At the HISS level, amorphous InGaZnO4 with an O vacancy, quenched at a rate of 270 K/ps (remark: a learned potential made the glass; not checked against measurements; in r2SCAN it would probably ionise first at most sites; a larger cell would probably lower r2SCAN's barrier at most sites) shows a standard deviation across sites of the minimum activation energy for a single vacancy jump, in the 0 charge state of 0.76 eV.